| Crystal | System | Theory | Remark | Result |
|---|---|---|---|---|
| a-SiO2 surface, OH coverage 4.1 nm⁻² | etch step (*O)2SiF(OH) + HF(g) + H2O(g) → (*O)2SiF2 + H2O(g) + H2O(g) (HF replacing OH, with H2O as the proton's relay), initial bond lengths at one Si site: Si–F 1.59 Å, Si–O 1.59, 1.61, 1.63 Å, cell area 1.45 nm² | ωB97M-V//r2SCAN+rVV10 with a CCSD(T) cluster correction | r2SCAN+rVV10 missed its lab check on barriers; one patch of a glass that a learned potential made; one site of one small amorphous model; the products lie above the transition state; the reference surface relaxed to a lower form; the saddle covers only part of the step; the surface is metastable, as it has a lower form | activation energy from the adsorbed state 0.66 eV; transition state energy with respect to the separated reactants -0.50 eV; effective activation energy Ea,eff (largest uphill climb from any state to a later one, desorption included) 1.00 eV |
| bare Si(001)-2×1 surface | reaction AsH3(g) → AsH2* + H* (dissociative adsorption) at facing atoms of two dimer rows (bare Si and bare Si), 2.36 nm² surface cell | r2SCAN+rVV10 | this method missed its lab check on barriers; a state with two lone dangling bonds may have a lower, spin-polarized form | activation energy from the adsorbed state 0.13 eV; ETS relative to separated reactants -0.88 eV; reverse activation barrier Ea(rev) 1.44 eV |